Simulation summary

optB86b-vdW+U predicts that Sb2Sr2CaFe2O8 (space group I4/mmm) (remark: doubtful: the average over energy may be far from the value at the Fermi level itself, and can even change the other way) has an average DOS within approximately ±0.4 eV of the Fermi level of 0.243 states/eV per atom and a spin polarization ratio near the Fermi energy of -48.64 %.

WC gives VMoSSeTe2 (space group P3m1) (at 1 GPa) an average DOS within approximately ±0.4 eV of the Fermi level of 0.371 states/eV per atom, a spin polarization ratio near the Fermi energy of -21.66 % and a largest atomic spin magnetic moment of 0.647 μB.